[HSE06] 4H-SiC, N–Cl defect pair (N_C–Cl_C), S = 1/2 defect in 4H, Q = -1, occupying two C_h sites, ~C1 symmetry: net spin on all the C atoms = 0.30 electrons, net spin on all the Cl atoms = 0.02 electrons, net spin on all the N atoms = 0.00 electrons, net spin on all the Si atoms = 0.68 electrons